## SrZn2In [No. 160], (11-20) surface, 6.6 Å thick layer
PET-OMat-S (machine-learned potential) results
surface energy: 0.57 J/m2

## CoPt2Ge4 [C2/m], (010) surface, 8.3 Å film
r²SCAN+rVV10 results
surface energy: 1.61 J/m2

## Cu3Al4 [No. 160], (11-20) surface, 6.8 Å thick layer
EAM (force field) results
surface energy: 1.25 J/m2

## NbFeGe [No. 62], (001) surface, 10.5 Å thick layer
HSE03 results
remark: doubtful: it includes the strain energy of another functional's geometry
surface energy: -0.09 J/m2

## GdP5 [P21/m], (001) surface, 15.5 Å film
DFT-PBEsol results
remark: doubtful: the cells may differ in a second way, such as a distortion that only some of them made, so their differences needn't come from the stated change
surface energy: 1.12 J/m2

## Na2ScO6I [No. 148], (11-20) surface, 5.5 Å thick layer
MACE-MPA-0 (machine-learned potential) results
surface energy: 0.99 J/m2

## V5GaGe2 [No. 140], (101) surface, 10.6 Å thick layer
SOGGA results
remark: doubtful: it includes the strain energy of another functional's geometry
surface energy: 2.39 J/m2

## Pd8Cu2In [C2/m], (100) surface, 19.8 Å film
DFT (r2SCAN) results
surface energy: 1.75 J/m2

## CaIrO3 [No. 148], (0001) surface, 9.7 Å thick layer
DFT-PBEsol results
surface energy: 0.58 J/m2

## Ti3MoAl2 [P-3m1], (10-10) surface, 11.6 Å film
DFT (LDA) results
remark: doubtful: it includes the strain energy of another functional's geometry
surface energy: 2.57 J/m2

## NbCoNiAl [F-43m], (110) surface, 8.3 Å film
PET-OMat-S (machine-learned potential) results
surface energy: 1.84 J/m2

## B19 TiPd [No. 51], (100) surface, 6.8 Å thick layer
HSE12s results
remark: doubtful: it includes the strain energy of another functional's geometry
surface energy: 1.89 J/m2

## CoTi2Si2 [No. 127], (100) surface, 11.8 Å thick layer
HSEsol results
remark: doubtful: it includes the strain energy of another functional's geometry
surface energy: 2.75 J/m2

## Ir2Ni [No. 139], (001) surface, 10.8 Å thick layer
vdW-DF3-opt1 results
remark: doubtful: it includes the strain energy of another functional's geometry
surface energy: 3.48 J/m2

## TlSe-type InGaSe2 [No. 140], (100) surface, 8.1 Å thick layer
hybrid DFT (HSE06) results
remark: doubtful: it includes the strain energy of another functional's geometry
surface energy: 0.08 J/m2

## TiCo2Si [No. 225], (110) surface, 8.0 Å thick layer
DFT (LDA) results
remark: doubtful: it includes the strain energy of another functional's geometry
surface energy: 2.17 J/m2

## MgPt3 [No. 221], (111) surface, 4.5 Å thick layer
r²SCAN+SOC results
surface energy: 1.66 J/m2

## Cs2TaF2Br4 [No. 12], (110) surface, 6.1 Å thick layer
SevenNet-0 (machine-learned potential) results
surface energy: 0.03 J/m2

## V2WSi6 [C222], (001) surface, 19.1 Å film
DFT-PBEsol results
surface energy: 2.38 J/m2

## AgCu2Al4 [No. 166], (0001) surface, 15.3 Å thick layer
PET-OMAD-S (machine-learned potential) results
surface energy: 0.87 J/m2

## FeCo2Al3 [P4/mmm], (110) surface, 4.0 Å film
GAM results
remark: doubtful: it includes the strain energy of another functional's geometry
surface energy: 2.58 J/m2

## AuO [No. 88], (110) surface, 7.2 Å thick layer
DFT-PBEsol results
surface energy: 0.87 J/m2

## CaRhBi [No. 62], (010) surface, 7.0 Å thick layer
hybrid DFT (HSE06) results
remark: doubtful: it includes the strain energy of another functional's geometry
surface energy: 0.91 J/m2

## Sc5Ru4In [No. 123], (101) surface, 9.4 Å thick layer
HISS results
remark: doubtful: it includes the strain energy of another functional's geometry
surface energy: 2.15 J/m2